HSE06+SOC predicts that electrons in Hf2Pt2GaSb (I-42d) has a thermoelectric power (TEP) at 600 K with doping of 1e+18 per cubic centimetre of -643 μV K⁻¹, a thermoelectric power (TEP) at 600 K with doping of 1e+19 per cubic centimetre of -446 μV K⁻¹, a thermoelectric power (TEP) at 600 K with doping of 1e+20 per cubic centimetre of -257 μV K⁻¹ and a thermoelectric power (TEP) at 600 K with doping of 1e+21 per cubic centimetre of -97 μV K⁻¹. r2SCAN predicts that Zn2TeO5 (C2/c) has a pressure coefficient dω/dp of the highest optical phonon of 5.5 cm-1/GPa, a −∂ln ν/∂ln V for the topmost phonon mode of 1.11, a lowest mode Grüneisen parameter γ_i, excluding modes below 50 cm-1 of -0.1 and a K of 150 GPa. r2SCAN gives IO6RbSn (No. 182) a NLO coefficient d_powder of 0.00 pm/V and a largest second-harmonic generation d coefficient for all-parallel polarisations of 0.00 pm/V. r2SCAN predicts that hemimorphite (Zn4Si2O7(OH)2·H2O) has an electron Fröhlich coupling constant of 2.16, an electron polaron stabilization energy of 129 meV, an electron polaron effective mass of 0.65 m_0 and an average energy of the polar longitudinal-optic modes of 58 meV. HSE06+SOC predicts that electrons in BiP5 (No. 11) has a thermoelectric power (TEP) at 900 K with doping of 1e+18 per cubic centimetre of -8 μV K⁻¹, a thermoelectric power (TEP) at 900 K with doping of 1e+19 per cubic centimetre of -12 μV K⁻¹, a thermoelectric power (TEP) at 900 K with doping of 1e+20 per cubic centimetre of -47 μV K⁻¹ and a thermoelectric power (TEP) at 900 K with doping of 1e+21 per cubic centimetre of -79 μV K⁻¹. r2SCAN gives LaN4Sr2Ta (No. 31) an effective e_33 along the optimum direction of 1.60 C/m2, a piezoelectric coefficient d_33 maximized over crystal orientation of 53.5 pC/N, a largest shear piezoelectric strain coefficient of 61.7 pC/N, a hydrostatic piezoelectric strain coefficient (magnitude) of 14.0 pC/N, a maximum longitudinal g coefficient of 217 mV m/N and a square of the maximum thickness-mode electromechanical coupling factor of 17.7 %. r²SCAN+rVV10 and r²SCAN gives Ba2CdTe3 (Pnma) an α_h of 1.76, an E_b (hole polaron) of 31 meV, a polaron-renormalised hole mass of 0.86 m_0 and an average energy of the polar longitudinal-optic modes of 17 meV. r2SCAN predicts that N2SiSr (No. 14) has a vibrational contribution to the free energy at 50 K of 82 meV atom⁻¹, a vibrational contribution to the free energy at 100 K of 80 meV atom⁻¹, a vibrational contribution to the free energy at 200 K of 71 meV atom⁻¹, a vibrational contribution to the free energy at 298 K of 55 meV atom⁻¹, a vibrational contribution to the free energy at 600 K of -25 meV atom⁻¹ and a vibrational contribution to the free energy at 1000 K of -185 meV atom⁻¹.